The reaction Al* + 3 F* + CH3OH(g) → Al vacancy + AlF2(OCH3)(g) + HF(g) at a top Al atom (originally bonded to 2 O and 2 F) on a-Al2O3 surface, F surface density 7.2 nm⁻² (1.11 nm² cell) was studied in r2SCAN+rVV10 (remark: this method missed its lab check on which materials etch; one patch of a glass that a learned potential made; the surface is metastable, as it has a lower form), where its overall reaction energy per atom removed equals 3.81 eV.
Within ωB97M-V//r2SCAN+rVV10, the etch reaction AlF3(s) + HCl(g) → AlF2Cl(g) + HF(g) of AlF3 in its bulk form in R-3c (remark: only r2SCAN+rVV10 has a lab check's verdict) is found to have an overall reaction energy per atom removed of 3.46 eV.